Computed values

When Li2NbBiO6 (space group R3) (-1.5% biaxial strain parallel to (0001), zero out-of-plane strain) is calculated with PET-MAD-S 1.6+D3(BJ) (machine-learned potential), the elastic strain energy is 4.675 meV per atom and the average in-plane stress (σxx + σyy)/2 (tensile > 0) is -4.445 GPa.
When Be3ZnO3Se (space group Pm) (under uniaxial strain of +0.75% in the [100] direction) is calculated with PBEsol, the elastic strain energy is 0.239 meV per atom and the axial stress under uniaxial loading (tensile positive) is 1.060 GPa.
We ran PBE+D3(BJ) on PtS2 (space group P-3m1) (-0.8% biaxial strain in the (0001) plane) and found that its elastic strain energy is 1.624 meV per atom and its average in-plane stress (σxx + σyy)/2 (tensile > 0) is -1.903 GPa.
When LuFe6Ge3Si3 (space group P-6m2) (under uniaxial strain of +2.4% in the [0001] direction) is calculated with SevenNet-l3i5 (machine-learned potential), the elastic strain energy is 7.741 meV per atom and the axial stress under uniaxial loading (tensile positive) is 7.698 GPa.
We ran MACE-MPA-0 (machine-learned potential) on LuF3 (lutetium fluoride) (space group P-3c1) (under uniaxial strain of +2.4% in the [0001] direction) and found that its elastic strain energy is 3.442 meV per atom and its axial stress under uniaxial loading (tensile positive) is 3.944 GPa.
We ran PBEsol on a 2D sheet of WSSe (biaxially strained in plane by +0.75%) and found that its elastic strain energy is 1.546 meV per atom and its average in-plane stress (tensile positive) is 1.231 N/m.
When a sheet of GeSb2Se4 (+0.8% biaxial strain in its plane) is calculated with rev-vdW-DF2, the elastic strain energy is 0.899 meV per atom and the average in-plane stress (tensile positive) is 0.876 N/m.
We ran PET-OMat-S (machine-learned potential) on NiAs-type IrSn (under uniaxial strain of +3% in the [1-100] direction) and found that its elastic strain energy is 5.028 meV per atom and its axial stress under uniaxial loading (tensile positive) is 2.729 GPa.